Task: estimate the AM05 result for a Cd substitutional on Al in yttrium monoaluminate (YAlO₃) (space group R3̄c, rhombohedral) (1-in-8 replacement).
Answer: net magnetic moment of the simulation cell (spin only) 1 μB and max. atomic spin moment ms 0.102 μB

Q: What does DFT (PBEsol) give for a (111)-oriented surface of lanthanum hexaboride (LaB₆) (space group Pm3̄m, cubic) (slab thickness = 4.8 Å)?
A: The IP is 4.13 eV.